In experiments on unstrained SiC (6H, P63mc), the electronic permittivity is 6.52 and the refractive index is 2.7. According to r2SCAN meta-GGA, 6H-silicon carbide (P6_3mc, No. 186) (ε_biax = -1% in the (10-10) plane) has a lowest ω_opt(Γ) (< 0 if imaginary) of 146.6 cm⁻¹, an orientationally averaged electronic relative permittivity ε_r,∞ of 6.568 and a n_∞ (orientational average) of 2.563. According to DFT-LDA, lead dioxide (I4_1/amd, No. 141) (ε_biax = +1.5% in the (100) plane) has a lowest ω_opt(Γ) (< 0 if imaginary) of 40.10 cm⁻¹. According to r2SCAN meta-GGA, Rb2NbCl3F (Immm) has a lowest ω_opt(Γ) (< 0 if imaginary) of 40.47 cm⁻¹. According to r2SCAN meta-GGA, Zr3TiBi2Sb2 (P3m1, No. 156) has a lowest ω_opt(Γ) (< 0 if imaginary) of 68.02 cm⁻¹. At the vdW-DF2 level, CrIr3 (Pm-3m, No. 221) shows a lowest ω_opt(Γ) (< 0 if imaginary) of 107.4 cm⁻¹. According to PBE0, LiSb3O4Cl2 (Amm2) (+1% biaxial strain in the (100) plane) has a lowest ω_opt(Γ) (< 0 if imaginary) of 70.10 cm⁻¹. At the r2SCAN meta-GGA level, Ag2BiGaTe4 (I-4, No. 82) shows a lowest ω_opt(Γ) (< 0 if imaginary) of 22.75 cm⁻¹, an orientationally averaged electronic relative permittivity ε_r,∞ of 10.62 and a n_∞ (orientational average) of 3.259. At the HISS level, RbBrF2 (R-3m, No. 166) shows a lowest ω_opt(Γ) (< 0 if imaginary) of 69.87 cm⁻¹. At the r2SCAN meta-GGA level, ordered Ba2Mg0.5Cd0.5 (P4/mmm, No. 123) shows a lowest ω_opt(Γ) (< 0 if imaginary) of 24.08 cm⁻¹. At the HSE06 hybrid DFT level, monoclinic gallium(III) sulfide (Cc, No. 9) shows a lowest ω_opt(Γ) (< 0 if imaginary) of 73.41 cm⁻¹. At the MACE-MPA-0 (machine-learned potential) level, LaPdPt4 (Cmmm, No. 65) shows a lowest ω_opt(Γ) (< 0 if imaginary) of 38.18 cm⁻¹. Experimentally, ZnS (phase not stated) has an electronic permittivity of 5.13 and a refractive index of 2.356 (Ag-activated). Experimentally, ZnS (wurtzite, P63mc) has a size of the birefringence of 0.004 (single crystal, at 1400 nm). According to DFT (PBEsol), wurtzite zinc sulphide (P6_3mc, No. 186) has a lowest ω_opt(Γ) (< 0 if imaginary) of 69.10 cm⁻¹, an orientationally averaged electronic relative permittivity ε_r,∞ of 6.021, a n_∞ (orientational average) of 2.454 and an optical anisotropy Δn (n_e − n_o) of 0.026.